First-principles data

Hg2AsI2 (P-1) was studied in rVV10, where its formation energy equals -0.37 eV/atom.